## Si₀.₅Ge₀.₅(100)-(2×1):H, one H per dimer atom, with an Cl areal density of 6.5 nm⁻² replacing H, recoil ejection of GeCl from the surface, Ge at z_top − 2.05 Å (z_top = highest atom), GeCl kicked as one unit along the outward normal, bonded to the surface via 2 Ge-Ge and 1 Ge-Si, A = 1.22 nm², T = 0 K
DFT-r2SCAN results
mean d_Ge-Ge to the surface prior to the kick: 2.45 Å
Ge–Si internuclear separation for the bond holding it to the surface before the recoil is applied: 2.47 Å
length of the group's internal Ge-Cl bond before the kick: 2.17 Å
Σq_Bader of the group before the kick: -0.11 e